Calculated properties

* Ti2NbCN2 (I4/mmm), (110) surface, 8.6 Å film: PET-MAD-S 1.6 (machine-learned potential) surface formation energy 1.3 J/m^2
* Li$_{5}$NBr$_{2}$ (Immm), (010) slab, 12.0 Å film: r2SCAN meta-GGA (remark: doubtful: it includes the strain energy of another functional's geometry) surface formation energy 0.4 J/m^2
* CrBr$_{2}$ (chromium(II) bromide) (P4$_{2}$/mnm), (001) slab, 5.6 Å film: vdW-DF-cx (remark: doubtful: it includes the strain energy of another functional's geometry) surface formation energy 0.7 J/m^2
* Y5ScCu4 (P4/mmm), (110) surface, 4.8 Å film: HSE06 hybrid DFT (remark: doubtful: it includes the strain energy of another functional's geometry) surface formation energy 1.0 J/m^2
* Sc$_{6}$Sn$_{2}$Si (P$\bar{6}$2m), (10$\bar{1}$0) slab, 13.3 Å film: HSE06 hybrid DFT (remark: doubtful: it includes the strain energy of another functional's geometry) surface formation energy 1.4 J/m^2
* CePd2Si2 (I4/mmm), (100) surface, 8.3 Å film: r2SCAN meta-GGA (remark: doubtful: it includes the strain energy of another functional's geometry) surface formation energy 1.5 J/m^2
* Mg$_{4}$In$_{4}$Sn (I4/mmm), (001) slab, 6.6 Å film: HSE06 hybrid DFT (remark: doubtful: it includes the strain energy of another functional's geometry) surface formation energy 0.6 J/m^2
* CaScB4 (P6/mmm), (11-20) surface, 7.9 Å film: r2SCAN meta-GGA surface formation energy 2.2 J/m^2